Calculated properties

1. the gas-phase dissociative ionization e⁻ + InCl3(NCMe) → InCl3 + MeCN⁺ + 2 e⁻, NCMe: acetonitrile: CCSD(T)//ωB97X-D3(BJ) (remark: not checked against measurements) Eth (thermochemical, 0 K) 13.09 eV
2. α-cristobalite SiO₂(101) surface with 4.9 single silanol groups/nm², reaction O-In(acac)2* + H2O → O-In(OH)(acac)* + Hacac (co-reactant's ligand exchange; following O-H* + In(acac)3 → O-In(acac)2* + Hacac; the grafted In is bonded to one O and one OH of the surface), in-plane supercell area of 1.63 nm²: r2SCAN+rVV10 (remark: not checked against measurements) ΔE_ads of the pre-reaction complex (negative when bound) -0.95 eV, overall reaction energy ΔE (isolated reactants → isolated products) 1.50 eV, net energy change from isolated reactants to isolated products at the most favorable site examined 0.93 eV, energy change on going from infinitely separated reactants to surface-bound products, before any desorb 0.08 eV, energy change on desorption of the product molecule (adsorbed → gas) 1.42 eV
3. H interstitial in an amorphous In-Sb mixed oxide (In:Sb = 5:1 by moles of metal), mean over 4 sites with 3 In around the hydroxyl's O: HSE06 (remark: a learned potential made the glass; not checked against measurements) lowest barrier for a single proton hop to another O in the +1 charge state 0.66 eV
4. aqueous-phase Si–N bond breaking by HF in silicon nitride modeled by the SiF₃-N(SiH₃)₂ cluster, associative pathway, 4 additional explicit waters, etchant concentration 1 mol/L: B3LYP-D4/C-PCM (remark: this method missed its lab check; rough, as its top isn't a saddle; ωB97M-V's Si-N barriers are far below those from measured etch rates) G(top) − G(bottom) at 25 °C for the two points that set the ωB97M-V barrier 34.5 kJ/mol
5. Ge(100)-(2×1) with each dimer capped by two H, one per atom, plus 6.3 adsorbed O per nm², surface area of 1.28 nm² per cell: r2SCAN+rVV10 (remark: a rebuilt layer, which a real surface needn't reach) mean Bader net atomic charge of added oxygen atoms bonded to 1 germanium and 1 hydrogen -1.22 e, mean length of the O–Ge bonds of added O bonded to 1 Ge and 1 H 1.779 angstrom, ⟨d_O–H⟩ for added O with 1 Ge and 1 H neighbors 0.970 angstrom
6. calcium-doped ZrO₂ in the polar Pca2_1 phase, Ca on 6.25% of cation sites with compensating V_O on 3.12% of O sites, epitaxially strained to the (111) plane of the polar phase at 0% biaxial strain, in its own lowest-energy orientation, single Zr₃₀Ca₂O₆₂ SQS: HSE06 on r2SCAN+rVV10 geometries (remark: not checked against measurements; the polar phase is strongly distorted; the best-oriented polar phase is strongly distorted) HOMO energy relative to the polar Pca2_1 film, anion-aligned 0.00 eV, ΔEC relative to the polar Pca21 film (aligned at the anions) 0.00 eV
7. amorphous In-Ga-Zn-O (In:Ga:Zn = 1:4:1), Ga atom (neighbours O at 1.86, 1.88, 1.90, 2.05 and 2.10 Å; nearest metal Zn at 3.08 Å; 4.56 Å from the defect) at an O vacancy with one H 3.7 Å away (charge 0; as H on metal; the missing O was bonded to 3 Ga; the metals nearest to the vacant site are Ga at 1.5 Å, Zn at 2.1 Å, Ga at 2.6 Å, Ga at 3.1 Å and In at 4.0 Å): HSE06 on r2SCAN geometries (remark: a learned potential made the glass; this form is never the stable one in HSE06) spin-up minus spin-down s-electron count in the atomic PAW sphere 0.001 electrons, p-electron spin moment of the atom within its PAW sphere 0.001 electrons, atomic d spin population ρd within the PAW radius 0.000 electrons
8. yttrium-doped bulk AlN in the graphite-like hexagonal phase (sheets held planar, 8.33% doping on a cation basis, dopants filling neighboring sheets one by one), no external stress, supercell composition Al₄₄Y₄N₄₈: LDA (remark: not checked against measurements) energy relative to the wurtzite phase 182.3 meV per formula unit
9. Mo(110) (clean), band of the Ta-Cl stretch of Cl bonded to Mo and Ta (mixed with the symmetric Mo-Cl stretch of Cl bonded to three Mo; one mode per cell) at the reacting site after the step TaCl5 → TaCl4* + Cl*, in-plane cell area of 1.1 nm²: r2SCAN+rVV10 (remark: such values missed their lab check in r2SCAN+rVV10; the product may have lower forms) harmonic wavenumber 302 cm-1
10. hydroxyl-covered monoclinic HfO₂(1̄11) with OH densities of 2.3 nm⁻² (terminal) and 2.3 nm⁻² (bridging), C atom (in C11H19O2; bonded to H and 2 C) of reacted 2,2,6,6-tetramethyl-3,5-heptanedione (enol) (split into C11H19O2 (on Hf) and H (on O)), at a coverage of 0.57/nm²: HSE06 ΔSCF on r2SCAN+rVV10 geometries (remark: its lab check passed, but had no case like this; other products may be lower) C 1s BE (vs. E_vac of the adsorbate-free surface, one-point calibration to experiment) 289.30 eV
11. the aqueous cleavage of the Si-O bond of Si(OSiH3)(OH)2-OSiH3 (a cluster model of SiO2) by HF2⁻, 4 further explicit waters, etchant at 1 mol/L, an alternative to the lowest path found, associative path: LC-ωPBE-D3(BJ)/SMD//B3LYP-D4 (remark: this method missed its lab check) Gibbs free energy barrier at 25 °C (largest rise from the reactants or any preceding minimum) 61.1 kJ/mol
12. amorphous ternary oxide containing gallium and zinc in a mole ratio of 5 to 1, Ga atom (bonded to 5 O; 2.44 Å from the defect) at interstitial H (charge +1; as a hydroxyl; nearest metals Ga at 2.3 Å, Ga at 2.4 Å, Ga at 2.7 Å, Ga at 2.9 Å and Ga at 3.0 Å): HSE06 on r2SCAN geometries (remark: such values missed their lab check; a learned potential made the glass) C_Q (e²qQ/h) of ⁷¹Ga 9.5 MHz